Formula	Symmetry	System	Theory	Remark	Result
Au4MoO4	P2/c	-	r2SCAN meta-GGA	-	crystallographic density Dx 11.73 g/cm³; energy relative to competing phases 83 meV/atom; cohesive energy per atom 4.27 eV/atom; total DOS at the Fermi energy 0.19 per eV per atom
Fe13Si2	P-1	(111) surface	r2SCAN meta-GGA	-	E_vac − EF 4.4 eV
Ti8MnPd3In4	P4/mmm	-	r2SCAN meta-GGA	-	max. atomic moment 2.70 Bohr magnetons; saturation magnetization 0.00 T; absolute DOS spin polarization at EF 0.00 %; energetic preference for ferromagnetism over the lowest-lying alternative ordering -44 meV per magnetic atom
AgAlO2	P31m	-	r2SCAN meta-GGA	-	magnetic moment per atom 0.0 μ_B/atom
BaGdO	P4/nmm	-	r2SCAN meta-GGA	the magnetic order is undecided	max. atomic moment 6.94 Bohr magnetons; saturation magnetization 0.00 T; absolute DOS spin polarization at EF 0.00 %; energetic preference for ferromagnetism over the lowest-lying alternative ordering -13 meV per magnetic atom
VRu3Ge2	P-3m1	-	r2SCAN meta-GGA	-	magnetic moment per atom 0.0 μ_B/atom
Sr2InF7	P2_1/c	-	r2SCAN meta-GGA	-	ΔEf -3.7 eV/atom
YCo3Si	P4/nmm	-	r2SCAN meta-GGA	-	ΔEf -0.4 eV/atom
Sc2NbO5	P1	-	r2SCAN meta-GGA	-	calculated bandgap 1.1 eV
AlO(NO3)	Pca2_1	-	r2SCAN+rVV10	-	crystallographic density Dx 2.77 g/cm³; energy relative to competing phases 78 meV/atom; cohesive energy per atom 4.77 eV/atom
MoF3	R-3c	-	r2SCAN+U	-	ΔEf -2.8 eV/atom
AgCrVO4	P-1	-	r2SCAN+U	-	atomic volume 11 Å³/atom
ScNbN2	P63/mmc	no spin	r2SCAN meta-GGA	-	atomic volume 11 Å³/atom
CuSiO3	Pmma	u: 9.4, double counting: following, bands: pbesol, kelvin: 600	PBEsol+DMFT at 600 K with U = 9.4 eV, paramagnetic	-	largest long-lived local moment along one axis in paramagnetic DMFT 0.86 Bohr magnetons; highest DMFT-calculated instantaneous local moment along the quantization axis 0.94 Bohr magnetons
Y5N4	R-3m	-	r2SCAN meta-GGA	-	ΔEf -1.6 eV/atom
NiAu2As2	P2_1/c	-	r2SCAN+rVV10	-	ΔEf -0.1 eV/atom
Mg3TiO5	C2	-	r2SCAN meta-GGA	-	atomic volume 10 Å³/atom
AgBi2Te4	P1	-	r2SCAN+rVV10	-	ΔEf -0.2 eV/atom
ordered Mg0.5Zn0.5O	Pmc2_1	-	r2SCAN meta-GGA	-	shear modulus 46 GPa; elastic modulus (E) 124 GPa
Au2RuTe3	Pm	-	r2SCAN+rVV10	-	crystallographic density Dx 10.74 g/cm³; energy relative to competing phases 58 meV/atom; cohesive energy per atom 3.81 eV/atom; total DOS at the Fermi energy 0.24 per eV per atom
Co2HfGe	Fm-3m	-	r2SCAN meta-GGA	-	shear modulus 81 GPa; elastic modulus (E) 213 GPa
ScC3Bi4	P3m1	-	r2SCAN+rVV10	-	crystallographic density Dx 8.14 g/cm³; energy relative to competing phases 104 meV/atom; total DOS at the Fermi energy 0.31 per eV per atom
BaNi2TiO6	I4/mcm	-	r2SCAN+U	-	calculated bandgap 0.0 eV
FeCo3Ni3B3	P6_3mc	-	r2SCAN meta-GGA	-	magnetic moment per atom 0.6 μ_B/atom
Fe2Al5	P4/mmm	-	r2SCAN meta-GGA	-	B0 106 GPa
SrLaGe3	I-42d	-	r2SCAN meta-GGA	-	ΔEf -0.7 eV/atom
Zr3N	P6_322	(30-31) facet	r2SCAN meta-GGA	-	γ_surf 2.1 J/m^2
Cs2V2As2S	Cmmm	-	r2SCAN+rVV10	-	crystallographic density Dx 4.84 g/cm³; energy relative to competing phases 231 meV/atom; cohesive energy per atom 3.64 eV/atom; total DOS at the Fermi energy 0.42 per eV per atom
MnHf2MoN2	P4mm	-	r2SCAN meta-GGA	-	atomic volume 13 Å³/atom
ordered Ba1.5Sr0.5CuSe2	P-1	-	r2SCAN meta-GGA	-	crystallographic density Dx 5.13 g/cm³; energy relative to competing phases 55 meV/atom; cohesive energy per atom 4.43 eV/atom; total DOS at the Fermi energy 0.06 per eV per atom
Fe2(S2)(SO4)2·22H2O	P-1	-	r2SCAN+rVV10	-	crystallographic density Dx 1.75 g/cm³; cohesive energy per atom 3.73 eV/atom
BiCu3SnS4	Pbca	-	r2SCAN+rVV10	-	ΔEf -0.4 eV/atom